Simulation summary

- amorphous phase of InGaZnO₄ (3 K/ps quench), Zn atom (bonded to 5 O; 3.16 Å from the defect) at an O vacancy holding one H (charge +1; as H on metal; the missing O was bonded to 1 In, 1 Ga and 1 Zn; nearest metals In at 1.7 Å, Ga at 2.1 Å, Zn at 2.2 Å, Zn at 2.8 Å and Ga at 3.0 Å): LAK on r²SCAN geometries (remark: such values missed their lab check; a learned potential made the glass) ⁶⁷Zn quadrupole coupling constant (C_Q) 22.3 MHz